crystal	symmetry	functional	result
LiLa₂MoO₆	P2₁/c	r2SCAN+U	shear modulus 52 GPa; Young's modulus 133 GPa
Li₃Co₃Ti₆O₁₆ (100) surface	P2₁	r²SCAN	ionization potential 3.59 eV